a (100)-oriented La2Rh2Pd surface (#127) (3.7 Å film) was studied in hybrid DFT (HSE06) (remark: doubtful: it includes the strain energy of another functional's geometry), where its surface energy equals 1.0 J/m².

a (10-10)-oriented NiCu5 surface (#164) (8.7 Å film) was studied in DFT (r2SCAN), where its calculated band gap equals 0.0 eV.

Within DFT (r2SCAN), the Hg_i (q = 0) defect in CdHg6Te7 (#1) (28-atom cell, from the pure elements) (remark: doubtful: it includes the strain energy of another functional's geometry) is found to have a formation energy of 1.7 eV.

Within MACE-MPA-0 (machine-learned potential), ordered CsAl0.5Ga0.5H2 (#6) is found to have a volume of 24 Å³ per atom.

a (110)-oriented Cs2NaTiCl6 surface (#225) (7.3 Å film) was studied in DFT-PBEsol (remark: doubtful: the gap is so narrow that the bands may be crossed or inverted), where its calculated band gap equals 0.1 eV.

a (001)-oriented CsAuTeSe2 surface (#15) (7.3 Å film) was studied in DFT (r2SCAN), where its ionization potential equals 4.8 eV.

Within r²SCAN-L, the Zr_Ti defect in B11 TiAg (#129) (1 in 16) (remark: doubtful: it includes the strain energy of another functional's geometry) is found to have a substitution energy of 0.1 eV.

Within hybrid DFT (HSE06), the Si_Ga defect (site 3 of 7) in Ga7PAs5Sb (#1) (1 in 14) (remark: doubtful) is found to have a substitution energy of 1.7 eV.

Within BEEF-vdW, the As_Si defect in Fe2GaSi (#123) (1 in 8) (remark: doubtful) is found to have a density of states within about 0.4 eV of the Fermi level of 0.792 states/eV per atom, a net spin moment of the cell of 0.003 μB and a largest spin moment on one atom of 0.000 μB.

a (010)-oriented Pb3SnS4 surface (#11) (6.2 Å film) was studied in DFT (LDA) (remark: doubtful: it includes the strain energy of another functional's geometry), where its surface energy equals 0.5 J/m².

Within hybrid DFT (HSE06), the Na_i (q = 0) defect in Na2FeGeS4 (#82) (32-atom cell) is found to have a net spin moment of the cell of 15 μB and a largest spin moment on one atom of 3.487 μB.

Within rev-vdW-DF2, the Te_Nb defect in 2H-NbSe2 (#194) (1 in 8) (remark: doubtful: it includes the strain energy of another functional's geometry) is found to have a substitution energy of 4.0 eV.

A free-standing 2D crystal of ordered BiSbS1.5Se1.5 (#26) (1 layer) was studied in HISS, where its calculated band gap equals 1.7 eV.

Within hybrid DFT (HSE06), a (101)-oriented Fe2PtPdNi2 surface (#123) (7.7 Å film) is found to have a work function of 4.4 eV.

Within hybrid DFT (HSE06), Pt5Cu3 (#166) is found to have a formation energy of -0.2 eV per atom.

Within SevenNet-l3i5 (machine-learned potential), Ba2LaRuS2O4 (#139) (remark: not the ground state; doubtful: the cell and its end members may not have kept one structure) is found to have an energy of mixing from Ba2LaRuO6 and Ba2LaRuS6 in the Fm-3m structure of 123.4 meV/atom.

Within hybrid DFT (HSE06), a (110)-oriented Mn4Fe2PtNi3 surface (#99) (4.0 Å film) is found to have a calculated band gap of 0.0 eV.

Within DFT-PBEsol, Rb substituting for Ba (site 2 of 2) in BaTiO3 (C2221) (1 in 6) is found to have a substitution energy of 4.7 eV.

The As_In defect (6-fold site) in Pd2In3 (#164) (1 in 18) was studied in DFT-PBEsol, where its density of states within about 0.4 eV of the Fermi level equals 0.316 states/eV per atom.

a (001)-oriented CuGaOS surface (#14) (8.8 Å film) was studied in DFT (r2SCAN), where its electron affinity equals 3.7 eV.

ordered LiTa1.75Nb1.25O8 (#1) was studied in r²SCAN+rVV10 (remark: doubtful), where its mean electron effective mass equals 3.84 electron masses.

Within r²SCAN+SOC, the Sc_Ti defect in MAX-phase Ti2GaC (1 in 16) is found to have a density of states within about 0.4 eV of the Fermi level of 0.371 states/eV per atom.

Y substituting for Sc (site 3 of 5) in Sc5Cu5O13 (P1) (20% Y) was studied in PBEsol+DMFT, where its largest lasting moment of a d shell in the paramagnet equals 0.763 μB and its largest instantaneous moment of a d shell equals 0.943 μB.

The V_Hf (q = 0) defect (site 1 of 2) in Hf2Zr2MoC5 (#160) (30-atom cell, from the pure elements) was studied in DFT (r2SCAN) (remark: doubtful: the cells may differ in a second way, such as a distortion that only some of them made, so their differences needn't come from the stated change), where its formation energy equals 9.5 eV.

Within r²SCAN0, CaH4O2Br2 (#12) is found to have a calculated band gap of 7.2 eV.

Ru2RhCo2Al5 (#6) was studied in hybrid DFT (HSE06) (remark: doubtful: it includes the strain energy of another functional's geometry), where its formation energy equals -0.8 eV per atom.

Within DFT (r2SCAN), the Sn_Mg defect (next to 3 Mg, 3 Pd and 1 Zn) in Mg6Pd2Zn (#164) (1 in 24) is found to have a substitution energy of -0.1 eV.

Within hybrid DFT (HSE06), the H_i (q = 0) defect in Cs2LiPO4 (#36) (32-atom cell, from the pure elements) (remark: doubtful: it includes the strain energy of another functional's geometry) is found to have a formation energy of 3.4 eV.

Within MACE-MPA-0 (machine-learned potential), a (100)-oriented AgCuTeO surface (#129) (7.5 Å film) is found to have a surface energy of 0.2 J/m².

The Ta_Nb defect in Cs2RbNbOF5 (#107) (1 in 4) was studied in hybrid DFT (HSE06) (remark: doubtful: a missing or small moment may come from starting with too little spin, or none), where its substitution energy equals -0.1 eV.

a (10-10)-oriented Sc3AgAl3Ge2 surface (#189) (5.8 Å film) was studied in r²SCAN+D3(BJ), where its work function equals 3.4 eV.

Within DFT-PBEsol, a (010)-oriented ZnBi2O4 surface (#12) (6.8 Å film) is found to have a surface energy of 0.6 J/m².